crystal, symmetry, theory, result
Cu3In, Pmmn, r²SCAN+rVV10, "spin polarisation of the current, negative for the minority spin 0.00 %; root-mean-square Fermi velocity 10.56 10⁵ m/s; lowest plasma frequency of any direction 7.71 eV; resistivity times mean free path 8.1 10⁻¹⁶ Ω m²; resistivity times mean free path, along the best axis 7.5 10⁻¹⁶ Ω m²; resistivity times mean free path, along the worst axis 8.8 10⁻¹⁶ Ω m²"
orthorhombic Tb7HfS12, #58, r²SCAN+rVV10, "spin polarisation of the current, negative for the minority spin 0.00 %; root-mean-square Fermi velocity 4.42 10⁵ m/s; lowest plasma frequency of any direction 0.67 eV; resistivity times mean free path 99.9 10⁻¹⁶ Ω m²; resistivity times mean free path, along the best axis 41.0 10⁻¹⁶ Ω m²; resistivity times mean free path, along the worst axis 369.6 10⁻¹⁶ Ω m²"
tetragonal ThSn2N, #129, r²SCAN+rVV10, "spin polarisation of the current, negative for the minority spin 0.00 %; root-mean-square Fermi velocity 12.23 10⁵ m/s; lowest plasma frequency of any direction 0.83 eV; resistivity times mean free path 17.2 10⁻¹⁶ Ω m²; resistivity times mean free path, along the best axis 11.6 10⁻¹⁶ Ω m²; resistivity times mean free path, along the worst axis 697.7 10⁻¹⁶ Ω m²"
rhombohedral ZnGaAl2, #160, r²SCAN+rVV10, "spin polarisation of the current, negative for the minority spin 0.00 %; root-mean-square Fermi velocity 14.36 10⁵ m/s; lowest plasma frequency of any direction 10.89 eV; resistivity times mean free path 6.2 10⁻¹⁶ Ω m²; resistivity times mean free path, along the best axis 6.1 10⁻¹⁶ Ω m²; resistivity times mean free path, along the worst axis 6.3 10⁻¹⁶ Ω m²"
Pt4Zn3Al, I4/mmm, DFT-r2SCAN, "spin polarisation of the current, negative for the minority spin 0.00 %; lowest plasma frequency of any direction 5.87 eV; highest plasma frequency of any direction 8.30 eV; resistivity times mean free path 13.1 10⁻¹⁶ Ω m²; resistivity times mean free path, along the best axis 8.7 10⁻¹⁶ Ω m²; resistivity times mean free path, along the worst axis 17.6 10⁻¹⁶ Ω m²"
tetragonal AgAuZn2, #119, DFT-r2SCAN, "spin polarisation of the current, negative for the minority spin 0.00 %; lowest plasma frequency of any direction 5.50 eV; highest plasma frequency of any direction 8.50 eV; resistivity times mean free path 12.0 10⁻¹⁶ Ω m²; resistivity times mean free path, along the best axis 10.1 10⁻¹⁶ Ω m²; resistivity times mean free path, along the worst axis 19.2 10⁻¹⁶ Ω m²"
cubic TiW, #227, DFT-r2SCAN, "spin polarisation of the current, negative for the minority spin 18 %; lowest plasma frequency of any direction 6.49 eV; highest plasma frequency of any direction 6.49 eV; resistivity times mean free path 5.6 10⁻¹⁶ Ω m²; resistivity times mean free path, along the best axis 5.6 10⁻¹⁶ Ω m²; resistivity times mean free path, along the worst axis 5.6 10⁻¹⁶ Ω m²"
trigonal SbTe2, #164, r²SCAN+D4, "spin polarisation of the current, negative for the minority spin 0.00 %; root-mean-square Fermi velocity 5.91 10⁵ m/s; plasma frequency along a 4.57 eV; plasma frequency along b 4.57 eV; plasma frequency along c 4.48 eV; lowest plasma frequency of any direction 4.48 eV"
tetragonal CaCu4N2, #136, DFT-r2SCAN, "spin polarisation of the current, negative for the minority spin 0.00 %; lowest plasma frequency of any direction 2.16 eV; highest plasma frequency of any direction 3.92 eV; resistivity times mean free path 19.5 10⁻¹⁶ Ω m²; resistivity times mean free path, along the best axis 10.2 10⁻¹⁶ Ω m²; resistivity times mean free path, along the worst axis 35.7 10⁻¹⁶ Ω m²"
epsilon1-Cu3Ge, Pmmn, DFT-r2SCAN, "spin polarisation of the current, negative for the minority spin 0.00 %; lowest plasma frequency of any direction 6.33 eV; highest plasma frequency of any direction 7.69 eV; resistivity times mean free path 9.7 10⁻¹⁶ Ω m²; resistivity times mean free path, along the best axis 8.6 10⁻¹⁶ Ω m²; resistivity times mean free path, along the worst axis 11.3 10⁻¹⁶ Ω m²"
HfTaC2, R-3m, DFT-r2SCAN, "spin polarisation of the current, negative for the minority spin 0.00 %; lowest plasma frequency of any direction 6.30 eV; highest plasma frequency of any direction 6.67 eV; resistivity times mean free path 10.2 10⁻¹⁶ Ω m²; resistivity times mean free path, along the best axis 9.5 10⁻¹⁶ Ω m²; resistivity times mean free path, along the worst axis 10.6 10⁻¹⁶ Ω m²"
orthorhombic Rh2Pt, #71, DFT-r2SCAN, "spin polarisation of the current, negative for the minority spin 0.00 %; lowest plasma frequency of any direction 8.34 eV; highest plasma frequency of any direction 8.77 eV; resistivity times mean free path 3.7 10⁻¹⁶ Ω m²; resistivity times mean free path, along the best axis 3.5 10⁻¹⁶ Ω m²; resistivity times mean free path, along the worst axis 3.9 10⁻¹⁶ Ω m²"
Sn4Sb, I41/a, DFT-r2SCAN, "spin polarisation of the current, negative for the minority spin 0.00 %; lowest plasma frequency of any direction 3.42 eV; highest plasma frequency of any direction 3.57 eV; resistivity times mean free path 26.9 10⁻¹⁶ Ω m²; resistivity times mean free path, along the best axis 25.0 10⁻¹⁶ Ω m²; resistivity times mean free path, along the worst axis 28.0 10⁻¹⁶ Ω m²"
rhombohedral ordered Ta0.5Nb0.5C, #166, DFT-r2SCAN, "spin polarisation of the current, negative for the minority spin 0.00 %; lowest plasma frequency of any direction 6.63 eV; highest plasma frequency of any direction 7.34 eV; resistivity times mean free path 8.2 10⁻¹⁶ Ω m²; resistivity times mean free path, along the best axis 7.9 10⁻¹⁶ Ω m²; resistivity times mean free path, along the worst axis 9.0 10⁻¹⁶ Ω m²"
orthorhombic Cs2YBi, #63, DFT-r2SCAN, "spin polarisation of the current, negative for the minority spin -3 %; lowest plasma frequency of any direction 0.70 eV; highest plasma frequency of any direction 2.81 eV; resistivity times mean free path 38.4 10⁻¹⁶ Ω m²; resistivity times mean free path, along the best axis 24.9 10⁻¹⁶ Ω m²; resistivity times mean free path, along the worst axis 335.9 10⁻¹⁶ Ω m²"
trigonal ScTiTe2, #164, DFT-r2SCAN, "spin polarisation of the current, negative for the minority spin 0.00 %; lowest plasma frequency of any direction 1.73 eV; highest plasma frequency of any direction 2.05 eV; resistivity times mean free path 36.1 10⁻¹⁶ Ω m²; resistivity times mean free path, along the best axis 32.7 10⁻¹⁶ Ω m²; resistivity times mean free path, along the worst axis 45.7 10⁻¹⁶ Ω m²"
tetragonal AgCd3, #139, DFT-r2SCAN, "spin polarisation of the current, negative for the minority spin 0.00 %; lowest plasma frequency of any direction 8.30 eV; highest plasma frequency of any direction 8.67 eV; resistivity times mean free path 9.4 10⁻¹⁶ Ω m²; resistivity times mean free path, along the best axis 9.3 10⁻¹⁶ Ω m²; resistivity times mean free path, along the worst axis 9.7 10⁻¹⁶ Ω m²"
hexagonal hafnium(III) nitride (HfN), #194, DFT-r2SCAN, "spin polarisation of the current, negative for the minority spin 0.00 %; lowest plasma frequency of any direction 2.09 eV; highest plasma frequency of any direction 3.28 eV; resistivity times mean free path 43.6 10⁻¹⁶ Ω m²; resistivity times mean free path, along the best axis 29.9 10⁻¹⁶ Ω m²; resistivity times mean free path, along the worst axis 56.6 10⁻¹⁶ Ω m²"
monoclinic Sr2BiCdO6, #14, DFT-r2SCAN, "spin polarisation of the current, negative for the minority spin -99 %; lowest plasma frequency of any direction 1.25 eV; highest plasma frequency of any direction 1.37 eV; resistivity times mean free path 46.0 10⁻¹⁶ Ω m²; resistivity times mean free path, along the best axis 42.3 10⁻¹⁶ Ω m²; resistivity times mean free path, along the worst axis 49.6 10⁻¹⁶ Ω m²"
monoclinic Sr7Ge5N4, #11, r²SCAN+rVV10, "spin polarisation of the current, negative for the minority spin 0.00 %; root-mean-square Fermi velocity 4.55 10⁵ m/s; lowest plasma frequency of any direction 0.29 eV; resistivity times mean free path 56.5 10⁻¹⁶ Ω m²; resistivity times mean free path, along the best axis 19.5 10⁻¹⁶ Ω m²; highest plasma frequency 3.58 eV"
trigonal InSb2O6, #162, r²SCAN+rVV10, "spin polarisation of the current, negative for the minority spin 0.00 %; root-mean-square Fermi velocity 6.11 10⁵ m/s; lowest plasma frequency of any direction 2.08 eV; resistivity times mean free path 32.3 10⁻¹⁶ Ω m²; resistivity times mean free path, along the best axis 26.4 10⁻¹⁶ Ω m²; resistivity times mean free path, along the worst axis 58.1 10⁻¹⁶ Ω m²"
monoclinic Ta4O7F5, #12, DFT-r2SCAN, "spin polarisation of the current, negative for the minority spin 0.00 %; lowest plasma frequency of any direction 2.31 eV; highest plasma frequency of any direction 2.96 eV; resistivity times mean free path 29.6 10⁻¹⁶ Ω m²; resistivity times mean free path, along the best axis 25.1 10⁻¹⁶ Ω m²; resistivity times mean free path, along the worst axis 35.7 10⁻¹⁶ Ω m²"
rhombohedral In3Se4, #166, r²SCAN+rVV10, "spin polarisation of the current, negative for the minority spin 0.00 %; root-mean-square Fermi velocity 8.81 10⁵ m/s; lowest plasma frequency of any direction 1.21 eV; resistivity times mean free path 38.4 10⁻¹⁶ Ω m²; resistivity times mean free path, along the best axis 26.8 10⁻¹⁶ Ω m²; resistivity times mean free path, along the worst axis 276.8 10⁻¹⁶ Ω m²"
Pd2Si, I4/mmm, DFT-r2SCAN, "spin polarisation of the current, negative for the minority spin 0.00 %; lowest plasma frequency of any direction 6.22 eV; highest plasma frequency of any direction 8.59 eV; resistivity times mean free path 9.9 10⁻¹⁶ Ω m²; resistivity times mean free path, along the best axis 6.7 10⁻¹⁶ Ω m²; resistivity times mean free path, along the worst axis 13.0 10⁻¹⁶ Ω m²"